DFT results

* Al7BN8 in Cm, monoclinic, Na-on-B substitution, an ordered alloy: DD-RSH-CAM ZPL of the conduction-band-to-defect transition (initial charge state -1) 3.99 eV, Franck-Condon shift d_FC for capture of an electron by a center of charge -1 0.85 eV, average phonon energy for electron capture in charge state -1 83 meV, lower bound to the Huang-Rhys S factor for electron capture at a centre in charge state -1 10.2, classical barrier for electron capture by multiphonon emission at a center of charge -1 2.92 eV, free-to-bound emission peak (radiative electron capture, initial q = -1) 3.14 eV
* SiClI2(ads) → SiClI(ads) + I(ads) on Si-terminated CoSi2(111): RPBE//rev-vdW-DF2 E_TS − E_IS, with the adsorbed reactant as initial state 0.04 eV
* amorphous InGaZnO4, O atom (bonded to 2 In and 1 Zn; 2.77 Å from the defect) at interstitial H (charge -1; as H on metal; nearest metals Zn at 1.7 Å, Zn at 1.7 Å, In at 2.6 Å, Ga at 3.3 Å and Zn at 3.3 Å): r²SCAN (remark: not checked against measurements; a learned potential made the glass; usually not the lowest form at this charge; without the cell's charged background, about 0.2 eV higher per unit of positive charge; with the core hole its sign may differ) initial-state ΔBE(O 1s) vs. the O mean in the defect-free film -0.45 eV, initial-state O 1s core-level binding energy shift relative to the same atom in the defect-free structure 0.01 eV
* Σ15 (5-12)[11-2] symmetric tilt grain boundary in CsCl-type RuAl: PBEsol (remark: not checked against measurements) grain boundary energy per unit area 1.703 J m⁻²
* freestanding Ga2O3 membrane with (-201) faces and 6 cation layers, taken from the β polymorph (C2/m), indexed on a 12.2 × 3.0 × 5.8 Å cell, in-plane lattice relaxed, with areas as cut, bare: r2SCAN+rVV10 (remark: not checked against measurements) lower principal in-plane strain from the bulk's lattice (positive if tensile) 0.78 %, higher principal in-plane strain from the bulk's lattice (positive if tensile) 0.97 %, energy gained by relaxing the in-plane lattice 3.5 meV per cation
* a-InGaZnO (In:Ga:Zn = 1:3:2), O atom (bonded to 1 In and 2 Ga; 3.37 Å from the defect) at interstitial H (charge -1; as a hydroxyl; nearest metals Zn at 2.5 Å, In at 2.7 Å, Ga at 2.8 Å, In at 2.8 Å and In at 3.0 Å): LAK on r2SCAN geometries (remark: such values missed their lab check; a learned potential made the glass; metals trap two of the electrons, and in HSE06 such forms are almost never as stable as charge +1; includes a lasting rearrangement of the glass) ¹⁷O quadrupole coupling C_Q (eQV_zz/h) 4.54 MHz
* electron-induced heterolytic cleavage P(O)H → PO⁺ + H⁻ in the gas phase: ωB97M-V//ωB97X-D3(BJ) (remark: not checked against measurements) 0 K thermochemical threshold energy 10.34 eV
* amorphous HfO2 with 6.7 OH/nm², reaction O-[C4H12NSi]* + HfCp(OMe)3 → O-Hf(C5H5)(OMe)2* + [C4H12NSi]OMe (HfCp(OMe)3 = (cyclopentadienyl)trimethoxohafnium) at a full inhibitor layer of bis(dimethylamino)dimethylsilane (bound by SiMe2(NMe2)2 + H* → SiC4H12N* + C2H7N; 1.7 per nm²), 1.19 nm² cell: r2SCAN+rVV10 (remark: not checked against measurements; one patch of a glass that a learned potential made) reaction energy to the adsorbed products, relative to the separated reactants -0.07 eV, ΔE_rxn (separated reactants → separated products) 0.13 eV
* Cu adatom on free-standing O-doped 1H-MoSe2 monolayer (one upper-face Se replaced by O), where it lands from below: r2SCAN+rVV10 Q_B(Cu) 0.34 e, m_Hirshfeld(Cu) 0.23 μB, net magnetic moment (spin) 1 μB, distance of closest approach between Cu and Se atoms 2.32 Å, distance of closest approach between Cu and Mo atoms 2.86 Å
* the reaction Al(CH3CH(CH2)CH3)3Br* + ScBr2* → Al(CH3CH(CH2)CH3)2Br* + Sc(CH3CH(CH2)CH3)Br2* on Al/Sc-terminated Al3Sc(111): harmonic transition-state theory on optB88-vdW//rev-vdW-DF2 (remark: the same calculation in rev-vdW-DF2 missed its lab check on barriers; the saddle is only one stage's, and another may be higher; DFT didn't follow the whole path) log10 of the site-normalized forward rate constant in s⁻¹ at unit coverages, 200 °C 7.1, log10 of the site-normalized forward rate constant in s⁻¹ at unit coverages, 300 °C 8.2, log10 of the site-normalized forward rate constant in s⁻¹ at unit coverages, 400 °C 9.0, 300 °C reverse rate constant per site at unit coverages, log10(k/s⁻¹) 1.7
* gas-phase reaction [Ga(OiPr)]2 → 2 Ga(OiPr): a collision-limit estimate on r2SCAN-D4//PBE0-D3(BJ) (remark: not checked against measurements) log10 k_∞ (s⁻¹), upper bound, 200 °C 6.2, log10 k_∞ (s⁻¹), upper bound, 300 °C 8.6, log10 k_∞ (s⁻¹), upper bound, 400 °C 10.2
* Re3As7 in Im-3m, cubic, r2SCAN structure: r²SCAN Fermi velocity averaged over the Fermi surface 1.96 ×10⁵ m/s
* one Ru atom on substrate-free monolayer 1H-MoSe2 with a Mo-centred vacancy complex that includes all six Se neighbours, three from each face: rev-vdW-DF2 on r2SCAN+rVV10 geometries (remark: not checked against measurements; the empty opening is metastable; a trap on the path costs more to leave; leaving the opening costs more) penetration barrier through the sheet from the landing site 0.70 eV
* the aqueous cleavage of the Si-H bond of Si(SiH3)3-H (a cluster model of silicon) by OH⁻, 3 further explicit waters, etchant at 1 mol/L, associative path: ωB97M-V/C-PCM//B3LYP-D4 (remark: this method missed its lab check) Gibbs energy of activation at 25 °C taken as the largest increase from the reactants or any preceding minimum 76.8 kJ mol⁻¹, lg(k/s⁻¹) per bond from Eyring theory at 25 °C and c(etchant) = 1 mol/L -0.7
* the aqueous cleavage of the Si-N bond of SiCl(OH)2-NHSiH3 (a cluster model of nitride with leftover Cl) by OH⁻, 3 further explicit waters, etchant at 1 mol/L, associative path: DLPNO-CCSD(T)/CBS//B3LYP-D4 plus ωB97M-V/SMD solvation (remark: this method missed its lab check) Gibbs free energy of the reactant complex relative to the separated reactants at 25 °C -20.7 kJ mol⁻¹, G(TS1) − G(separated reactants) for Si–O bond formation with H transfer at 25 °C 39.3 kJ mol⁻¹, ΔG(separated reactants → intermediate adduct) at 25 °C -31.0 kJ mol⁻¹, relative Gibbs energy of TS2 at 25 °C (Si-N cleavage and 2 H transfers, separated reactants set to zero) 47.0 kJ mol⁻¹, product-complex free energy at 25 °C, referenced to the free reactants -49.7 kJ mol⁻¹
* sublimation Sn(Me)3(OH)(s) → Sn(Me)3(OH)(g), chain structure, space group P21, an ordered model of a disordered crystal: rev-vdW-DF2 (remark: this method missed its lab check on differences between like compounds) change in zero-point vibrational energy (ZPVE) upon sublimation -7.2 kJ mol⁻¹
* bare tungsten(110), reaction HfCp(NMe2)3 → C11H22HfN3* + H* (by C-H scission; HfCp(NMe2)3 = (cyclopentadienyl)tris(dimethylamido)hafnium) at a full inhibitor layer of trichloro(propyl)silane (bound by Si(nPr)Cl3 → SiC3H7* + 3 Cl*; 1.3 per nm²), less one molecule per cell,, 1.48 nm² cell, gas at 10 Pa: transition-state theory on optB88-vdW//r2SCAN+rVV10 (remark: not checked against measurements; an unconfirmed saddle; the inhibitors move aside, over an unknown barrier; with estimated vibrations) Arrhenius activation energy of the reaction from the adsorbed state at 250 °C 0.34 eV, common logarithm of the forward reaction rate coefficient (per second, from the adsorbed state) at 250 °C 9.8, base-10 logarithm of the reverse rate coefficient in s⁻¹ at 250 °C 1.7, log10 of the reactive sticking coefficient at 250 °C 0.0
* reaction Ru(acac)(CO)* → Ru(acac)* + CO* on Ru(10-15), acac: acetylacetonate: optB88-vdW//rev-vdW-DF2 (remark: the same calculation in rev-vdW-DF2 missed its lab check) E_TS − E_IS, with the adsorbed reactant as initial state 0.14 eV
* Ti-O bond scission in Ti(OH)3-OSi(OH)3 (Ti silicate cluster model) by aqueous HF in the presence of H3O⁺, 3 further explicit waters, etchant at 1 mol/L, its parts already together, a path on which the metal first binds the new group: ωB97M-V/SMD//B3LYP-D4 (remark: this method missed its lab check; includes the metal's uptake of water; the metal may hold too few waters; forms with a further bridge, which can be much lower, were left out) electronic energy change on forming the reactant complex from the isolated reactants -93.8 kJ mol⁻¹, ΔE_el(separated reactants → TS1, Ti–F formation + H transfer) -92.5 kJ mol⁻¹, electronic energy ΔE of intermediate 1 (bond unbroken, new ligand other than H₂O on the metal centre) with respect to the free reactants -136.3 kJ mol⁻¹, E_el(TS2, H transfer) − E_el(separated reactants) -108.9 kJ mol⁻¹, ΔE_elec (separated reactants → Int2, bond intact, new metal-bound group other than H2O) -113.9 kJ mol⁻¹, third-step (Ti–O bond scission) transition-state electronic energy relative to the reactants at infinite separation -101.5 kJ mol⁻¹
* 4H-SiC, defect pair of a C monovacancy and a Mg-on-Si substitution, 4H polytype, charge +1, spin 1/2, on the hexagonal site of Si and the quasi-cubic site of C, about C1 symmetry, nucleus: C with 3 Si at 1.82 to 1.84 Å and 1 Mg at 2.09 Å, 3.39 Å from the atom with the most spin: HSE06 A(¹³C) principal value (smallest in magnitude) 4.41 MHz, ¹³C hyperfine principal value A_2 (intermediate in magnitude) 4.70 MHz, ¹³C hyperfine tensor eigenvalue with the largest absolute value 23.7 MHz, core contribution to A_iso(¹³C) -6.98 MHz
* amorphous Si3N4 film surface with NH2 and NH site densities of 4.3 and 4.3 nm⁻², respectively, reaction [C5H7O2]* + Mo(C6H6)2 → [C5H7O2]Mo(C6H6)* + C6H6 at a full inhibitor layer of acetylacetone (enol) (bound by Hacac + NH2* → C5H7O2* + NH3; 3.4 per nm²), 1.16 nm² cell, gas at 10 Pa: transition-state theory on optB88-vdW//r2SCAN+rVV10 (remark: not checked against measurements; its edge-sharing tetrahedra may be unusually reactive; one patch of a glass that a learned potential made; the slab has a lower form; with estimated vibrations) −k_B d ln k_des/d(1/T) of the gaseous product at 250 °C 0.54 eV, log10 k in s⁻¹ for the product desorption step at 250 °C 11.2
* Mo3Si in Pm-3n, cubic, O diffusing interstitially, under 1 bar each of H2O and H2, as if the solution stayed dilute and no compound formed: RPBE + harmonic transition-state theory on rescaled r2SCAN geometries and vibrations (remark: not checked against measurements) log10 permeability in atoms/(m·s) at 100 °C -32.6, log10 permeability in atoms/(m·s) at 400 °C -8.9, log10 permeability in atoms/(m·s) at 800 °C 2.2
* monoanion [In(C2H5O7P2)(OH)(H2O)3]⁻ in water solution, octahedral, singlet, ligand bound by 2 phosphoryl O, protonated at alcohol O and phosphoryl O; ligand, in any protonation state: 1-hydroxyethane-1,1-diphosphonate: B3LYP-D4/C-PCM with no outer waters O–H bond length for the most positively charged H 0.972 Å, vibrational zero-point energy 479.8 kJ mol⁻¹, ligancy of In 6
* gaseous TaHF2, name: difluorohydridotantalum: ωB97M-V//ωB97X-D3(BJ) (remark: a ground state's spin is unsure) energy of the relaxed cation relative to the cation at the neutral geometry -0.34 eV, energy change of the anion on relaxation from the neutral geometry 0.00 eV